Computed values

compound  space group  theory  atomic volume [Å³/atom]
HgSTeZn  P3m1, No. 156  DFT (LDA)  25.8
MgPbSSe  P3m1, No. 156  DFT (LDA)  29.8